Formula & Symmetry & System & Theory & Cross-section at the first peak of the S K edge by the Bethe-Salpeter equation [Mb] \\
\hline
SF$_{7}$B & I222 & element: S & the Bethe-Salpeter equation for an X-ray absorption spectrum (on r²SCAN's bands) & 1.48 \\